Simulation summary

When TaSiC2 [P63mc] (+2.4% biaxial strain in the (0001) plane) is calculated with PBEsol, the unit-cell parameter a is 3.282 Å, the unit-cell edge length c is 10.78 Å, the density ρ is 7.697 g cm⁻³, the average nearest-neighbor distance is 1.977 Å, the shortest Si–neighbor distance in the first coordination shell is 1.950 Å and the longest Si bond length in the first coordination shell is 1.955 Å.
We ran optB86b-vdW on CoPtAl2 [P4/mmm] (+1% biaxial strain in the (001) plane) and found that its total magnetic moment per atom is 0.18 μB per atom.